Formula  Symmetry  Case  Theory  Surface energy [J/m^2]
orthorhombic NaCdBi  Pnma  (013) face  r²SCAN+rVV10  0.46